formula  symmetry  system  theory  remark  result
Co  P63/mmc  free-standing 1.19 nm thick (0001) film, 6 atomic layers, with 9.6 F atoms/nm² adsorbed in an ordered layer on the top face  DFT (PBEsol)  not checked against measurements  adsorption energy per F atom relative to ½ F2 (negative = bound, no ZPE) -3.07 eV
SiC  F-43m, #216  in compression along [110], other stresses relaxed  DFT (r2SCAN)  -  true stress in compression at 0.8% strain 4.01 GPa; true stress in compression at 2% strain 10.4 GPa; true stress in compression at 4% strain 21.9 GPa; true stress in compression at 6% strain 34.7 GPa; true stress in compression at 8% strain 48.9 GPa; true stress in compression at 10% strain 64.6 GPa
the fifth transition state in the aqueous cleavage of the Si-N bond of SiCl(OH)2-NHSiH3 (a cluster model of nitride with leftover Cl) by HF with H3PO4  -  3 further explicit waters, etchant at 1 mol/L, its parts already together, associative path; at this point: Si-N breaks  B3LYP-D4/C-PCM  -  Si-N bond distance (bond to the leaving group) 2.929 Å; unsigned wavenumber of the imaginary mode 55 cm-1
clean InAs (110)  -  reaction Ga(C2H5)3(g) → Ga(C2H5)2* + C2H5* (dissociative adsorption; Ga(C2H5)2 goes to the As atom and C2H5 to the In atom) at two bonded surface atoms (bare In and bare As), 1.57 nm² cell  r2SCAN+rVV10  -  ZPE contribution to the surface reaction barrier Ea, referenced to the adsorbed reactant 0.01 eV; difference in zero-point energy between the transition state and the separated reactants 0.01 eV; ZPE contribution to the adsorption energy of the precursor state before reaction 0.00 eV; ZPE correction to the reaction energy, separated reactants → product 0.01 eV
layered hexagonal (held flat) GaN with Mg on 16.7% of the cation sites and Zr on 16.7% of the cation sites  -  clamped to the wurtzite phase's (0001) plane at +2% biaxial strain, one quasi-random Ga32Mg8Zr8N48 cell  HSE06 on r2SCAN+rVV10 geometries  this method missed its lab check  calculated band gap (counting any defect levels) 2.38 eV
(001)-oriented polar orthorhombic Hf0.5Zr0.5O2 (space group Pca2_1) between short-circuited (110)-oriented molybdenum electrodes  -  8 cation planes thick, ordered alloy, bcc Mo strained to fit the film, abrupt single-domain model, polarization counted from cubic fluorite, with Sr in place of all the outermost cations and 1 O removed for each outermost cation at its top interface, polarized away from the top interface  r2SCAN+rVV10  the same calculation in HSE06 missed its lab check  EC − EF at the interface that the polarisation points away from 2.23 eV; electron barrier height for polarization directed toward the interface 1.51 eV; hole injection barrier at the electrode from which the polarization points away 2.38 eV; Φp (P pointing toward the interface) 3.10 eV
O_i close to the Si(001)–Al2O3 boundary  -  1.9 Å into the Si from interface 2, the lower (001) face of Si against Al2O3, bonded to 2 Si at charge 0, bonded to 2 Si at charge -2  hybrid DFT (HSE06)  one site in one model  total spin magnetic moment (q = 0) 0.00 Bohr magnetons; O–Si bond length, the shortest bond of the O atom, in charge state 0 1.629 Å; IAO charge on the oxygen atom (q = 0) -0.90 e
aqueous etch step in which OH⁻ breaks the Si-O bond of the Si(CH2CH2CF3)(CH3)2-OSiH3 cluster (a model for a silylated oxide or low-k layer)  -  3 further explicit waters, etchant at 1 mol/L, associative path  PBE0-D3(BJ)/SMD//B3LYP-D4  this method missed its lab check; the change with temperature is unreliable  common logarithm of the transition-state theory (TST) rate per bond per second in 1 molar etchant at 80 °C -0.4
ZnS  F-43m, #216  in tension along [100], other stresses relaxed  DFT (r2SCAN)  past the first instability in r2SCAN  d(Zn–S) of the most stretched bond at tensile strain ε = 47.5% 2.648 Å; d(Zn–S) of the most stretched bond at tensile strain ε = 50% 2.671 Å; d(Zn–S) of the most stretched bond at tensile strain ε = 52.5% 2.694 Å; d(Zn–S) of the most stretched bond at tensile strain ε = 55% 2.714 Å; d(Zn–S) of the most stretched bond at tensile strain ε = 57.5% 2.729 Å
Ge(100)-(2×1), with one OH and one H on each dimer, and every OH on the same side of the row  -  band of the bend of GeH bonded to three Ge (2 modes per cell) at the reacting site before the step O-H* + Hf(NMe2)4 → O-Hf(NMe2)3* + HNMe2, 1.3 nm² cell  DFT (PBEsol)  not checked against measurements  out-of-plane IR intensity per cell 0.3 km/mol
Co on the Ni sublattice at the Σ5 (310)[001] symmetric tilt GB of NiSi2 with the fluorite structure  -  most stable site, one solute atom per 0.92 nm²  DFT (r2SCAN)  -  nearest Si neighbor distance of the Co solute 2.27 Å; Q_Bader(Co solute) -1.02 e; atomic volume of the Co solute (Voronoi) 10.7 Å^3
clean (111) surface of aluminum  -  surface Al atom (bonded to 6 Al, and to C of the adsorbate; 0.6 Å above the adsorbate-free surface's top heavy atom) beside reacted GaEt3 (split into C4H10Ga (on Al) and C2H5 (on Al)), coverage 0.91 per nm²  r2SCAN ΔSCF on r2SCAN+rVV10 geometries  its lab check passed, but had no case like this; other products may be lower  BE(Al 2p3/2) relative to the Fermi edge with single-line experimental calibration 72.47 eV; EB(Al 2p3/2) − EB(substrate Al 2p3/2) -0.18 eV; Al 2p3/2 core-level shift excluding final-state screening, relative to the same line of the substrate -0.27 eV; final-state contribution to the Al 2p3/2 core-level shift relative to the substrate peak 0.09 eV
HCl* decomposition into Cl* and H* on the Si-terminated (110) surface of Mo3Si precovered with 11.8 O atoms per nm²  -  1.35 nm² cell  harmonic transition-state theory on RPBE//rev-vdW-DF2  the layer has a lower arrangement that the search missed; the surface itself rearranges  log10(reaction probability per collision from the gas) at 300 °C, site blocking by the layer ignored -8.2
amorphous Ga-Zn oxide (Ga:Zn = 5:1)  -  O atom (bonded to 2 Ga and 1 Zn; 2.98 Å from the defect) at an O vacancy holding one H (charge +1; as H on metal; the missing O was bonded to 3 Ga; nearest metals Ga at 1.8 Å, Ga at 2.3 Å, Ga at 3.1 Å, Zn at 3.1 Å and Ga at 3.5 Å)  HSE06 on r2SCAN geometries  such values missed their lab check; a learned potential made the glass  ¹⁷O quadrupole coupling constant (C_Q) 6.09 MHz
Hhfac adsorbed on Al/Cu-terminated θ-CuAl2(101)  -  Hhfac: hexafluoroacetylacetone (enol)  r2SCAN+rVV10//rev-vdW-DF2  the same calculation in rev-vdW-DF2 missed its lab check on binding energies  G_ads (harmonic), 10 Pa, 200 °C -0.88 eV; G_ads (harmonic), 10 Pa, 300 °C -0.59 eV; G_ads (harmonic), 10 Pa, 400 °C -0.30 eV
the gas-phase ion-pair formation e⁻ + Cu(nacnac)(SMe2) → Cu(SMe2)⁻ (as loosely held pieces) + nacnac⁺ (rearranged) + e⁻  -  nacnac: N,N'-dimethyl-2,4-pentanediiminato  r2SCAN-D4//ωB97X-D3(BJ)  not checked against measurements; a ground state's spin is unsure  thermochemical threshold Eth(0 K) 7.88 eV
amorphous In-Ga oxide (In:Ga = 1:1)  -  O atom (bonded to 2 In and 1 Ga; 3.02 Å from the defect) at an O vacancy holding two H (charge +2; as one H on metal and a hydroxyl; the missing O was bonded to 2 In and 1 Ga; nearest metals Ga at 1.8 Å, In at 2.3 Å, In at 2.9 Å, In at 3.7 Å and Ga at 3.7 Å)  HSE06 on r2SCAN geometries  such values missed their lab check; a learned potential made the glass  ¹⁷O quadrupole coupling constant (C_Q) 4.63 MHz
In-Ga-Zn oxide (amorphous, 5:1:6 metal atomic ratio)  -  In atom (neighbours O at 1.99, 2.09, 2.12 and 2.49 Å; H at 1.77 Å; nearest metal Zn at 2.94 Å; 1.77 Å from the defect) at an O vacancy holding one H (charge +1; as H on metal; the missing O was bonded to 2 In and 2 Zn; nearest metals In at 1.8 Å, In at 2.1 Å, Zn at 2.4 Å, Zn at 2.7 Å and Zn at 2.9 Å)  HSE06 ΔSCF on r2SCAN geometries  not checked against measurements; a learned potential made the glass; includes a lasting rearrangement of the glass; without the cell's charged background, about 0.2 eV higher per unit of positive charge  In 3d BE shift vs. mean In BE of the defect-free film 0.14 eV
PtSSe-on-PtS2 bilayer, AbC BcA stacked, with the PtSSe layer ordered Se-Pt-S upward  -  sites lettered from the bottom, anions in capitals, strained to a common lattice  optB86b-vdW  not checked against measurements  potential step ΔV (upper minus lower vacuum) -540.5 mV; frequency of the shearing vibration between rigid layers 13.6 cm-1; interlayer breathing mode frequency in the rigid-layer approximation 28.8 cm-1
In-Ga-Zn oxide (amorphous, 2:1:1 metal atomic ratio)  -  O atom (neighbours Ga at 1.83 Å (which has 3 O), Zn at 1.99 Å (4 O), In at 2.18 Å (6 O); 3.35 Å from the defect) at an O vacancy with one H 3.2 Å away (charge 0; as H on metal; the missing O was bonded to 2 Ga and 1 Zn; the metals nearest to the vacant site are Ga at 1.8 Å, In at 1.9 Å, Zn at 1.9 Å, Ga at 3.2 Å and Ga at 3.3 Å)  DFT (r2SCAN)  a learned potential made the glass; this form is never the stable one in HSE06  s-channel spin population in the atom's projector augmented-wave sphere 0.005 electrons; np↑ − np↓ within the atomic PAW sphere 0.062 electrons
SiHI2 on Ni/Si-terminated NiSi(111) with 1.7 preadsorbed CH2CHCH2 per nm²  -  1.16 nm² cell  rev-vdW-DF2  this method missed its lab check on clean surfaces; an adsorbed state may be short-lived  formation energy w.r.t. HI(g) + SiH4(g) + H2(g) -2.74 eV; ΔΔE_ads vs. clean surface (positive = weaker binding) 0.05 eV
hydroxylated (0001) surface of α-Al2O3 with a bridging OH density of 15.3 nm⁻²  -  C atom (in a molecule with no bond to the surface; bonded to 2 H and 2 C) of intact adsorbed EtCOOH, coverage 0.73 per nm²  r2SCAN ΔSCF on r2SCAN+rVV10 geometries  not checked against measurements  core-level C 1s binding-energy shift (relative to C bonded to 2 H and 2 C in gaseous EtCOOH) -1.11 eV; initial-state part of the C 1s shift (relative to C bonded to 2 H and 2 C in gaseous EtCOOH) -0.37 eV; final-state (screening) part of the C 1s shift (relative to C bonded to 2 H and 2 C in gaseous EtCOOH) -0.74 eV
In-Ga-Zn oxide (amorphous, 1:4:1 metal atomic ratio)  -  Zn atom (neighbours O at 1.90, 2.05, 2.07 and 2.39 Å; H at 1.64 Å; nearest metal Ga at 2.79 Å; 1.64 Å from the defect) at an O vacancy holding one H (charge -1; as H on metal; the missing O was bonded to 3 Ga and 1 Zn; nearest metals Ga at 1.5 Å, Ga at 1.8 Å, Zn at 2.2 Å, Ga at 2.4 Å and Zn at 3.4 Å)  HSE06 on r2SCAN geometries  such values missed their lab check; a learned potential made the glass; it may ionize in a larger cell; metals trap two of the electrons, and in HSE06 such forms are almost never as stable as charge +1  C_Q (e²qQ/h) of ⁶⁷Zn -22.5 MHz; asymmetry parameter of the nuclear quadrupole interaction 0.58
underdense amorphous InGaZnO4 of density 5.24 g/cm³  -  Ga atom (with a share of the trapped electrons; neighbours O at 1.86, 1.93 and 1.93 Å; nearest metal Ga at 2.55 Å; 1.32 Å from the defect) at an O vacancy (charge 0; the missing O was bonded to 2 Ga and 1 Zn; nearest metals Ga at 1.3 Å, Ga at 1.5 Å, Zn at 3.1 Å, Ga at 3.9 Å and In at 3.9 Å)  LAK on r2SCAN geometries  such values missed their lab check; a learned potential made the glass  ⁷¹Ga QCC (C_Q) -15.1 MHz; asymmetry parameter of the nuclear quadrupole interaction 0.58